Task: estimate the r2SCAN+rVV10 result for Y4C5(100) [Pbam] with an Al(110) [Fm-3m] overlayer, fit 3.
Answer: W_sep 1.55 J/m², minimum interfacial distance 2.11 angstrom and contact potential difference Φ(Al) − Φ(Y4C5) 0.616 eV

Q: What does r2SCAN+rVV10 with HSE06 band edges give for ZnGa2Se4(100) [I-4]/Cu2ZnSnS4(100) [I-4]?
A: The hole barrier from ZnGa2Se4 into Cu2ZnSnS4 is -0.371 eV and the electron barrier from Cu2ZnSnS4 into ZnGa2Se4 is 0.728 eV.

Task: estimate the r2SCAN+rVV10 result for MoTe2(0001) [P63/mmc] with a ZrO2(111) [Fm-3m] overlayer, fit 2.
Answer: W_sep 0.330 J/m², minimum interfacial distance 3.23 angstrom and interface dipole -0.0489 eV

Task: estimate the r2SCAN+rVV10 with HSE06 band edges result for I41/amd NbBO4(110) on Fd-3m Si(100).
Answer: hole barrier from NbBO4 into Si -2.80 eV and electron barrier from Si into NbBO4 0.388 eV

Task: estimate the r2SCAN+rVV10 with HSE06 band edges result for KLaS2(10-14) [R-3m]/CuInSe2(110) [I-42d].
Answer: hole barrier from KLaS2 into CuInSe2 -1.14 eV and electron barrier from CuInSe2 into KLaS2 1.56 eV

Task: estimate the a dielectric-dependent hybrid+SOC result for the BaTiO3/SrGe0.5Ti0.5O3 interface, strained to SrTiO3 (001) (remark: this method failed a lab check: barrier for electrons).
Answer: electron barrier from BaTiO3 into SrGe0.5Ti0.5O3 1.34 eV

Q: What does r2SCAN+rVV10 give for Pm-3n V3Ge(110) on P63mc BeO(11-20) (remark: this method failed a lab check: work of separation)?
A: The W_sep is 1.86 J/m².

Q: What does r2SCAN+rVV10 give for W(110) [Im-3m] with a ZrTe5(010) [Cmcm] overlayer?
A: The W_sep is 1.58 J/m², the minimum interfacial distance is 2.66 angstrom and the contact potential difference Φ(ZrTe5) − Φ(W) is -0.554 eV.

Task: estimate the r2SCAN+rVV10 with HSE06 band edges result for GaP(110) [F-43m]/LaSeF(10-10) [P63/mmc].
Answer: hole barrier from GaP into LaSeF 0.796 eV and electron barrier from LaSeF into GaP 0.560 eV

Q: What does HSE06+SOC give for the ZnS/ZnSe0.5S0.5 interface, strained to ZnS (001)?
A: The electron barrier from ZnS into ZnSe0.5S0.5 is -0.106 eV, the hole barrier from ZnS into ZnSe0.5S0.5 is -0.518 eV, the calculated bandgap of ZnS is 3.39 eV and the calculated bandgap of ZnSe0.5S0.5 is 2.76 eV.

Q: What does r²SCAN give for monoclinic La2Si2O7 [P21/c, no. 14]?
A: The electronic contribution to the dielectric constant from r2SCAN is 3.21.

Q: What does r2SCAN+rVV10 give for Li(111) [Im-3m] with a LiGa(111) [Fd-3m] overlayer?
A: The W_sep is 1.16 J/m², the minimum interfacial distance is 2.55 angstrom and the contact potential difference Φ(LiGa) − Φ(Li) is 0.0801 eV.

Q: What does r²SCAN give for rhombohedral BaZr(BO3)2 [R-3, no. 148]?
A: The ΔHf is -3.18 eV/atom.

Task: estimate the r2SCAN+rVV10 with HSE06 band edges result for YPtSb(110) [F-43m]/SnO2(100) [P42/mnm].
Answer: hole barrier from YPtSb into SnO2 3.43 eV and electron barrier from SnO2 into YPtSb 1.22 eV

Q: What does r2SCAN+rVV10 with HSE06 band edges give for SnS(100) [Pnma]/AlAs(110) [F-43m]?
A: The hole barrier from SnS into AlAs is 0.0202 eV and the electron barrier from AlAs into SnS is -0.731 eV.

Q: What does r2SCAN+rVV10 give for BeSiN2(010) [Pna21] with an Al2O3(01-12) [R-3c] overlayer?
A: The W_sep is 3.45 J/m², the minimum interfacial distance is 1.68 angstrom and the interface dipole is -1.15 eV.